## YAgO2 (P63/mmc)
MACE-MPA-0 (machine-learned potential) results
ΔHf: -2.40 eV atom⁻¹

## InGaBiAs (Pmm2), 3 + 3 superlattice
TASK results
calculated band-gap energy: 0.00 eV

## InCrFCl₂ (P4/mmm)
DFT (PBEsol) results
calculated band-gap energy: 0.00 eV

## Hg₃ZnSeSTe₂ (P3m1), 1 + 1 superlattice
r2SCAN meta-GGA results
atomic volume: 29.9 A^3/atom